Simulation summary

clean monoclinic ZrO$_2$($\bar{1}$11) surface, C atom (in C6H18N3Zr; bonded to 3 H and N; C-N 1.47 Å; one of 5 alike) of reacted Zr(NMe2)4 (split into C6H18N3Zr (on O and Zr) and C2H6N (on Zr)), coverage 0.75 per nm² by PBEsol ΔSCF on r2SCAN+rVV10 geometries (remark: its lab check passed, but had no case like this; other products may be lower) -> core-level C 1s binding energy (from the vacuum level of the adsorbate-free surface, calibrated to one measured line) 290.52 eV
glassy InGaZnO$_4$, O atom (bonded to 2 In and 2 Ga; 3.28 Å from the defect) at an O vacancy (charge +2; the missing O was bonded to 1 In, 1 Ga and 2 Zn; nearest metals Zn at 1.9 Å, Ga at 2.1 Å, Zn at 2.5 Å, In at 3.0 Å and Ga at 3.1 Å) by r2SCAN (remark: not checked against measurements; a learned potential made the glass; without the cell's charged background, about 0.2 eV higher per unit of positive charge; with the core hole its sign may differ) -> initial-state O 1s binding-energy shift (relative to its element's mean in the defect-free film) 0.03 eV, initial-state O 1s binding-energy shift (relative to the same atom without the defect) 0.20 eV
single Ir atom on freestanding pristine monolayer GaS by r2SCAN+rVV10 (remark: not checked against measurements; a trap on the path costs more to leave) -> barrier to pass through the sheet from where it lands 0.38 eV
planar-constrained hexagonal h-ZnO with 16.7% of the cations replaced by Mg, clamped to the wurtzite phase's (0001) plane at +2% biaxial strain, one quasi-random Zn40Mg8O48 cell by r2SCAN+rVV10 -> effective coordination number of Zn 3.6, mean bond length of Zn 1.933 Å, effective coordination number of Mg 4.2, mean bond length of Mg 1.962 Å, effective coordination number of O 3.7, mean bond length of O 1.938 Å
P-doped 2H-WS$_2$ (P63/mmc) with 1% of S sites substituted (3.7×10²⁰ cm⁻³), bulk layered crystal, periodic array of neutral dopants, at the undoped r2SCAN+rVV10 lattice, no spin-orbit coupling by TASK on r2SCAN+rVV10 geometries (remark: not checked against measurements) -> Fermi level below the valence band edge (undoped host with as many holes in rigid bands) 0.280 eV, density of states at the Fermi level (undoped host with as many holes in rigid bands) 2e+21 per eV per cm³
aqueous species Ru(C$_2$F$_3$O$_2$)(H$_2$O)$_5$²⁺, octahedral, doublet, ligand bound by 1 carboxyl O; ligand, in any protonation state: trifluoroacetate by ωB97M-V/SMD//B3LYP-D4 with no outer waters -> HOMO energy -10.436 eV, LUMO energy (may be a diffuse state) -1.698 eV, continuum solvation energy -1023.6 kJ/mol, dipole moment (about the center of mass) 26.11 D
SiMe3(NMe2) adsorbed on bare RuAl(110), coverage 1.00 per nm², intact by rev-vdW-DF2 -> shortest bond from adsorbate N to surface Ru 2.42 Å
Y/H co-substituted tetragonal Hf$_{0.5}$Zr$_{0.5}$O$_2$ of space group P42/nmc, with Y on 3.12% of cation sites and H on 1.56% of anion sites, stress-free, one quasi-random Zr16Hf15YO63H cell by PBEsol (remark: the same calculation in r2SCAN+rVV10 missed its lab check; functionals disagree widely) -> mean static permittivity (at fixed strain) 63.5, lowest principal static permittivity (at fixed strain) 19.3, middle principal static permittivity (at fixed strain) 84.5, highest principal static permittivity (at fixed strain) 86.6
the reaction Al(CH3CH(CH2)CH3)2(CH2CHCH2)* → Al(CH3CH(CH2)CH3)(CH2CHCH2)* + CH3CH(CH2)CH3* on Al/Ni-terminated NiAl(110) by harmonic transition-state theory on rev-vdW-DF2 (remark: this method missed its lab check on barriers; the barrier may be far too high, as the path may not begin at the reactant's lowest pose) -> log10 of the forward rate constant in s⁻¹ (200 °C) 8.6, log10 of the forward rate constant in s⁻¹ (300 °C) 9.3, log10 of the forward rate constant in s⁻¹ (400 °C) 9.8, log10 of the backward rate constant in s⁻¹ (300 °C, per site at unit coverages) 8.3, log10 of the reaction probability per collision from the gas (300 °C) 0.0
W_4 cluster on α-cristobalite SiO$_2$(101) (4.9 NH$_2$/nm²), lowest form found, unreacted with the surface by rev-vdW-DF2 (remark: the same calculation in r2SCAN+rVV10 missed its lab check; may include a change of the surface itself; rests on an intact structure that is metastable against reacting with the surface; the surface is metastable, as it has a lower form; the flat form isn't level) -> binding energy per atom against isolated adatoms (positive if bound) 3.61 eV, energy to detach one atom as an isolated adatom 5.03 eV, energy per atom relative to the bulk metal 3.89 eV, binding energy per atom against free atoms (positive if bound) 4.84 eV, energy to split into adsorbed clusters of 2 and 2 atoms 5.20 eV
cubic Y$_2$O$_3$, yttrium monovacancy, charge -2, spin 1/2, on the Y site with 6 O at a mean 2.28 Å, about C1 symmetry, nucleus: Y with 6 O at 2.23 to 2.32 Å, 2.3 Å from the atom with the most spin by r2SCAN on HSE06 geometries (remark: this charge is never the stable one; the isotropic part lacks core polarization) -> isotropic ⁸⁹Y hyperfine coupling a 6.86 MHz, axial ⁸⁹Y hyperfine coupling b (A∥ = a + 2b) -0.45 MHz
OH-terminated α-Al$_2$O$_3$(0001) with terminal and bridging OH densities of 5.1 and 5.1 nm⁻², respectively, surface Al atom (bonded to 4 O; 1.7 Å below the surface's top heavy atom; one of 7 alike) by HSE06 ΔSCF on r2SCAN+rVV10 geometries -> core-level Al 2p3/2 binding-energy shift (relative to the substrate's own line) -0.33 eV
Si(OEt)4 adsorbed on Ir(111), with a quarter layer of O in fcc hollows (2×2), coverage 0.98 per nm², reacted: split into SiC6H15O3 (on Ir and O) and C2H5O (on Ir), 1 Si-O bond opened by r2SCAN+rVV10 (remark: not checked against measurements; other products may be lower) -> reactive adsorption energy from the gas (negative if exothermic) -1.68 eV
TiCl$_4$ on GaN(0001) where there are three Cl to every four outermost Ga atoms, coverage 0.95 per nm², intact by r2SCAN+rVV10 (remark: not checked against measurements; the slab has an unscreened polarization field) -> adsorption energy (negative if bound) -0.37 eV
the reaction RhCl(CO)2* + Al* → Rh(CO)2* + AlCl* on Al/Rh-terminated RhAl(110) by rev-vdW-DF2 (remark: this method missed its lab check; close to its periodic image, so may depend on the cell's size) -> activation barrier from the separately adsorbed reactants 0.31 eV
anatase TiO$_2$ (#141), scandium on the titanium site, in its lowest form at each charge by r2SCAN (remark: not checked against measurements) -> lowest principal value of the elastic dipole (positive if it expands the crystal) (charge -1, Fermi level at the valence band top) 5.8 eV, middle principal value of the elastic dipole (positive if it expands the crystal) (charge -1, Fermi level at the valence band top) 9.7 eV, highest principal value of the elastic dipole (positive if it expands the crystal) (charge -1, Fermi level at the valence band top) 9.7 eV
gaseous PCl2(NHMe), name: dichloro(methylamino)phosphine by r2SCAN-D4//ωB97X-D3(BJ) (remark: not checked against measurements) -> vertical ionization energy 9.49 eV, adiabatic ionization energy 8.55 eV, adiabatic electron affinity (the anion is in loosely held pieces) 1.14 eV, anion vertical detachment energy (the anion is in loosely held pieces) 3.36 eV
Ruddlesden-Popper Sr3Ti2O7 with 2 Ca for Sr in 2 formula units, lowest arrangement found, stress-free, space group Cc, the ideal Ruddlesden-Popper cell's axes a ≤ b, single domain at 0 K and fixed strain by PBEsol (remark: the same calculation in r2SCAN+rVV10 missed its lab check; the cell is polar, so this may be a frozen ferroelectric's response) -> permittivity between fields of ±1 MV/cm (along b) 86.7, polarization induced by 1 MV/cm (along b, in the stiffer sense) 6.77 μC/cm², energy density stored at 1 MV/cm (along b, in the stiffer sense) 3.20 J/cm³, polarization induced by 1 MV/cm (along b, in the softer sense) 8.41 μC/cm², energy density stored at 1 MV/cm (along b, in the softer sense) 4.32 J/cm³
gaseous TaCl3(OH), name: trichloro(hydroxo)tantalum by ωB97M-V//ωB97X-D3(BJ) (remark: spin-contaminated) -> Ta 5d share of the extra electron's orbital in the relaxed anion 71 %, Ta 6s share of the extra electron's orbital in the relaxed anion 26 %, root-mean-square radius of the extra electron's orbital in the relaxed anion 1.6 Å
SiH$_4$ on an AlN(0001) slab with NH$_2$ on three out of four top Al atoms and NH$_3$ on the others, coverage 1.00 per nm², intact by RPA+rSE@PBEsol//r2SCAN+rVV10 (remark: not checked against measurements; the slab has an unscreened polarization field) -> adsorption energy (negative if bound) -0.20 eV
gaseous Se(NH2)⁺, singlet, cation of: amidoselenium by ωB97X-D3(BJ) -> zero-point energy 0.704 eV
thermal ALD growth of Mo on the Mo(321) surface by alternating pulses of (η5-C5H5)Mo(CO)2(NO) and H$_2$O, doses: 10 Pa for 2 s then 100 Pa for 10 s, with 5 s purges by a mean-field microkinetic model on RPBE//rev-vdW-DF2 (worse than guessing on published processes) (remark: this model missed its lab check; every site acts as a step edge in the model; the model has no sink for the precursor's carbon, so any that stays limits growth; saturation is unsure, as dense layers rebuild the surface; no growth of Mo, with solid Mo2C favoured; that may be false, as this functional puts deposition too far uphill) -> net Mo growth per cycle (300 °C) 0.12 atoms/nm²
[Mn(C$_6$H$_5$O$_7$)(H$_2$O)$_4$]⁻(aq), octahedral, sextet, ligand bound by 2 carboxyl O, protonated at alcohol O; ligand, in any protonation state: citrate by B3LYP-D4/C-PCM with no outer waters -> O-H bond length of the most positive H 0.971 Å, zero-point energy 564.4 kJ/mol, coordination number of Mn 6
antipolar orthorhombic (Pbca) HfO2 with La on 3.12% of the cation sites, Al on 3.12% of the cation sites and compensating vacancies on 1.56% of the O sites, stress-free, one quasi-random Hf30LaAlO63 cell by HSE06 on r2SCAN+rVV10 geometries (remark: not checked against measurements) -> highest filled level relative to the polar Pca21 phase's (aligned at the anions) -0.05 eV, lowest empty level relative to the polar Pca21 phase's (aligned at the anions) 0.16 eV
zircon-type HfSiO$_4$, silicon monovacancy, charge -2, spin 1, about C2 symmetry, nucleus: Hf with 8 O at 1.98 to 2.42 Å, 2.13 Å from the atom with the most spin, mean of 2 alike by DD-PBE0 on HSE06 geometries (remark: this charge is never the stable one) -> net spin on the atom (in its Voronoi cell) -0.006 electrons
GeS$_2$ with an amorphous structure, reaction S-S + HF → S-F + H-S of one molecule with one S-S bond, at one 2.05 Å bond picked as typical, with the attacked S bonded to 1 S and 1 Ge, and the leaving S to 2 S at an angle of 107° to the bond by PBE0-D3(BJ) on r2SCAN+rVV10 geometries (remark: a learned potential made the glass) -> theoretical gap of the cell at Γ (before the molecule comes) 3.29 eV, theoretical gap of the cell at Γ (with the molecule beside it, before it reacts) 3.27 eV, theoretical gap of the cell at Γ (in the product) 3.29 eV
free-standing HfO$_2$ slab (parent phase: tetragonal P42/nmc, orientation: (101), cation layers: 5), indexed on a 3.6 × 3.6 × 5.2 Å cell, with 3 HCl taken up on each face per 45 Å² cell by r2SCAN+rVV10 (remark: not checked against measurements; it may have no barrier to the lower form; only metastable) -> mean cation Bader charge in cation layer 1 (counted from the surface, mean of both faces) 2.65 e, mean cation Bader charge in cation layer 2 (counted from the surface, mean of both faces) 2.67 e, mean cation Bader charge in cation layer 3 (counted from the surface, mean of both faces) 2.67 e
Bi (#166), cleavage on the (0001) plane, A7 structure, cut between atomic planes 2.53 Å apart by r2SCAN+rVV10 on r2SCAN geometries (remark: not checked against measurements) -> relaxed work of separation (both faces together, in the 1×1 cell) 0.602 J/m², rigid work of separation (both faces together, unrelaxed) 0.598 J/m², peak traction (in rigid separation, estimated at r2SCAN's peak opening) 2.63 GPa
MoO$_2$Cl$_2$ on the OH/H-terminated Si$_{0.5}$Ge$_{0.5}$(100) surface (OH on each dimer's Si, H on its Ge, on alternate sides of the row), coverage 0.82 per nm², intact by HSE06-D3//r2SCAN+rVV10 (remark: not checked against measurements; one random arrangement of the alloy; at best metastable, as a reacted form is lower in r2SCAN+rVV10) -> adsorption energy (negative if bound) -1.05 eV
gaseous TaEtCl3, name: trichloro(ethyl)tantalum by ωB97M-V//ωB97X-D3(BJ) -> Ta 5d share of the orbital emptied by vertical ionization 73 %, Cl 3p share of the orbital emptied by vertical ionization 17 %, share of the orbital emptied by vertical ionization that lies outside the free atoms' occupied shells 5 %, root-mean-square radius of the orbital emptied by vertical ionization 1.6 Å
a-In-Zn-O (cation ratio In:Zn = 5:1), O atom (neighbours Zn at 1.90 Å (which has 4 O), Zn at 2.03 Å (4 O), Zn at 2.05 Å (4 O), In at 2.23 Å (6 O); 2.38 Å from the defect) at interstitial H (charge 0; as H on metal; nearest metals Zn at 1.9 Å, Zn at 2.8 Å, Zn at 3.0 Å, In at 3.0 Å and In at 3.1 Å) by HSE06 on r2SCAN geometries (remark: a learned potential made the glass; this form is never the stable one in HSE06) -> net s spin on the atom (in its PAW sphere) 0.006 electrons, net p spin on the atom (in its PAW sphere) 0.078 electrons
Mg-substituted ZnO (layered hexagonal, no buckling allowed, 50 cation% Mg in total, packed plane by plane into adjoining basal planes), stress-free, Zn24Mg24O48 cell by PBEsol (remark: not checked against measurements) -> energy relative to the wurtzite phase 13.9 meV per formula unit